Simulation summary

r²SCAN+rVV10 gives cubic ordered Mg₀.₅Cd₀.₅ (Pm3̄m, no. 221) a density of 5.50 g/cm^3, an energy relative to competing phases of 19 meV/atom, an E_coh per atom of 1.65 eV atom⁻¹ and a Fermi-level density of states of 0.31 per eV per atom.

r²SCAN gives ThNCl (P4/nmm) a density of 7.97 g/cm^3 and an energy relative to competing phases of -315 meV/atom.

r²SCAN gives tetragonal Th₂Pt₃Te (P4mm, no. 99) a density of 12.70 g/cm^3, an E_coh per atom of 6.40 eV atom⁻¹ and a Fermi-level density of states of 0.466 per eV per atom.

r²SCAN predicts that Sr2OF2 (P-3m1) has a density of 4.60 g/cm^3, an energy relative to competing phases of 53 meV/atom and an E_coh per atom of 5.32 eV atom⁻¹.

r²SCAN+D4 gives trigonal AlTeBr₃Cl₄ (P3, no. 143) a density of 2.91 g/cm^3 and an energy relative to competing phases of 44 meV/atom.

r²SCAN predicts that LiZrPd2 (P4/mmm) has a density of 7.94 g/cm^3, an energy relative to competing phases of 15 meV/atom, an E_coh per atom of 4.46 eV atom⁻¹ and a Fermi-level density of states of 0.47 per eV per atom.

rev-vdW-DF2 predicts that monoclinic ordered In₀.₅Ga₀.₅Se (Cm, no. 8) has a density of 5.63 g/cm^3.

r²SCAN predicts that cotunnite-type SnCl₂ has a density of 3.77 g/cm^3, an energy relative to competing phases of -206 meV/atom and an E_coh per atom of 3.09 eV atom⁻¹. When SnCl2 (Pnma) is measured, the density is 3.9 g/cm³ (298 K) and the cohesive energy is 870.6 kJ/mol (enthalpy of atomisation at 298.15 K).